CaO (space group Fm$\bar{3}$m, cubic), (110)-oriented surface, 15.2 Å thick slab, stepped cut, 4.79 × 6.78 Å surface cell; DFT-r2SCAN (remark: may be a surface state); ionization potential (IP) of the highest occupied state 4.32 eV